We ran HSE06 on Ba2MgAs2 (space group No. 36) and found that its length of lattice vector a is 4.591 Å, its lattice constant b is 17.37 Å, its c-axis lattice parameter is 8.191 Å, its D_calc is 4.564 g/cm3, its ⟨dNN⟩ is 2.933 Å and its shortest interatomic distance is 2.706 Å. When a Mo_As center in Cu3As2O8 (space group No. 2) (1 out of 4) is calculated with r2SCAN (remark: not the ground state), the length of lattice vector a is 5.124 Å, the lattice constant b is 5.470 Å, the c-axis lattice parameter is 6.461 Å, the ⟨dNN⟩ (dopant site, 4-fold coordination) is 1.782 Å and the relative change in volume per atom is 2.945 %. When a Sb_Pt center in tetragonal diplatinum silicide (6.25% Sb-doped) is calculated with r2SCAN, the length of lattice vector a is 3.969 Å, the c-axis lattice parameter is 6.054 Å, the ⟨dNN⟩ (dopant site, 10-fold coordination) is 2.783 Å and the relative change in volume per atom is 2.927 %. We ran r²SCAN+D3(BJ) on CdI2-type silicon(IV) sulfide (space group No. 164) and found that its length of lattice vector a is 3.275 Å, its c-axis lattice parameter is 5.848 Å, its D_calc is 2.819 g/cm3, its ⟨dNN⟩ is 2.301 Å and its average distance d_avg from Si to the 6 nearest atoms is 2.301 Å. In the lab, SiS2 (orthorhombic, Ibam) shows a density of 2.04 g/cm³. When W4Mo5 (space group No. 139) is calculated with r2SCAN, the length of lattice vector a is 9.476 Å and the c-axis lattice parameter is 3.157 Å. We ran r2SCAN on a Sb_Sn center in SnGe3Se3Te (space group No. 160) (1 out of 4) and found that its length of lattice vector a is 4.050 Å, its c-axis lattice parameter is 43.84 Å, its ⟨dNN⟩ (dopant site, 3-fold coordination) is 2.722 Å and its relative change in volume per atom is 0.183 %. We ran r2SCAN on NiAuIn2 (space group No. 164) and found that its length of lattice vector a is 4.178 Å, its c-axis lattice parameter is 5.205 Å, its D_calc is 10.24 g/cm3, its ⟨dNN⟩ is 2.625 Å and its shortest interatomic distance is 2.602 Å. We ran r2SCAN on an In_Ca center (site 1 of 2) in NaCa2AgBr6 (space group No. 146) (1 out of 6) and found that its length of lattice vector a is 7.287 Å, its c-axis lattice parameter is 19.86 Å, its ⟨dNN⟩ (dopant site, 6-fold coordination) is 2.920 Å and its relative change in volume per atom is 0.047 %. When Ge3Si2C (space group No. 156) is calculated with r2SCAN, the length of lattice vector a is 3.688 Å, the c-axis lattice parameter is 9.178 Å, the D_calc is 4.395 g/cm3, the ⟨dNN⟩ is 2.196 Å and the shortest interatomic distance is 2.004 Å. When a Bi_Se center in Cu3NbSeTe3 (space group No. 160) (1 out of 4) is calculated with r2SCAN, the length of lattice vector a is 8.311 Å, the c-axis lattice parameter is 10.36 Å, the ⟨dNN⟩ (dopant site, 4-fold coordination) is 2.703 Å and the relative change in volume per atom is 1.019 %. When Pt substituting for Cu in CoAu2CuSn4 (space group P2/m) (1 in 4) is calculated with r2SCAN, the length of lattice vector a is 5.319 Å, the lattice constant b is 4.167 Å, the c-axis lattice parameter is 7.227 Å, the ⟨dNN⟩ (dopant site, 8-fold coordination) is 2.734 Å and the relative change in volume per atom is 0.723 %. When Co substituting for Ni (site 3 of 4) in Ni9ZnGa2 (space group P4/mmm) (1 in 36) is calculated with r2SCAN (remark: doubtful: the run may have ended in a false, metastable or unconverged electronic or spin state), the length of lattice vector a is 3.541 Å, the c-axis lattice parameter is 10.61 Å, the ⟨dNN⟩ (dopant site, 12-fold coordination) is 2.508 Å and the relative change in volume per atom is 0.169 %. We ran PBEsol on Y2FePt3Ge4 (space group No. 115) and found that its length of lattice vector a is 4.076 Å and its c-axis lattice parameter is 10.51 Å. We ran HSE06 on Se substituting for Cu in spinel GeCu2O4 (space group I41/amd) (1 in 8) (remark: not the ground state) and found that its length of lattice vector a is 5.515 Å, its c-axis lattice parameter is 11.10 Å, its ⟨dNN⟩ (dopant site, 4-fold coordination) is 2.041 Å and its relative change in volume per atom is 10.30 %. We ran r2SCAN on AgCu5 (space group P4/mmm) and found that its length of lattice vector a is 2.655 Å, its c-axis lattice parameter is 10.60 Å, its D_calc is 9.455 g/cm3, its ⟨dNN⟩ is 2.526 Å and its shortest interatomic distance is 2.500 Å. When BaRh2Ge2 (space group No. 139) is calculated with r2SCAN, the length of lattice vector a is 4.187 Å and the c-axis lattice parameter is 12.19 Å. We ran r2SCAN on a Re_Cd center in chalcopyrite cadmium germanium diphosphide (space group No. 122) (1 out of 10) and found that its length of lattice vector a is 5.710 Å, its c-axis lattice parameter is 10.92 Å, its ⟨dNN⟩ (dopant site, 4-fold coordination) is 2.285 Å and its relative change in volume per atom is -0.930 %. When a Si_As center in AsP3 (space group No. 146) (1 out of 18) is calculated with r2SCAN, the length of lattice vector a is 7.895 Å, the c-axis lattice parameter is 4.568 Å, the ⟨dNN⟩ (dopant site, 3-fold coordination) is 2.317 Å and the relative change in volume per atom is -0.462 %. When a Fe_Si center (10-fold site) in pentatantalum trisilicide (space group No. 69) (1 out of 12) is calculated with r2SCAN, the length of lattice vector a is 9.239 Å, the lattice constant b is 9.234 Å, the c-axis lattice parameter is 11.88 Å, the ⟨dNN⟩ (dopant site, 10-fold coordination) is 2.760 Å and the relative change in volume per atom is 0.292 %. We ran r2SCAN on Ti2NbAl5 (space group I4/mmm) and found that its length of lattice vector a is 3.933 Å and its c-axis lattice parameter is 16.42 Å. We ran r2SCAN on a Cd_Al center (site 3 of 6) in Al4As3Sb (space group No. 8) (1 out of 24) and found that its length of lattice vector a is 13.50 Å, its lattice constant b is 8.217 Å, its c-axis lattice parameter is 9.786 Å, its ⟨dNN⟩ (dopant site, 4-fold coordination) is 2.656 Å and its relative change in volume per atom is 0.798 %. We ran r2SCAN on Ba3Ni2O6 (space group No. 139) and found that its length of lattice vector a is 3.900 Å and its c-axis lattice parameter is 21.59 Å. When a Sn_Ge center (site 1 of 2) in Ba4Ge2O (space group No. 11) (1 out of 8) is calculated with r2SCAN, the length of lattice vector a is 7.980 Å, the lattice constant b is 7.478 Å, the c-axis lattice parameter is 8.572 Å, the ⟨dNN⟩ at the dopant site is 2.845 Å and the relative change in volume per atom is 1.906 %. When LISe (space group No. 166) is calculated with PBEsol, the length of lattice vector a is 3.895 Å, the c-axis lattice parameter is 19.25 Å, the D_calc is 5.508 g/cm3, the ⟨dNN⟩ is 2.757 Å and the shortest interatomic distance is 2.751 Å. Experimentally, LiInSe2 (orthorhombic, Pna21) has a density of 4.47 g/cm³.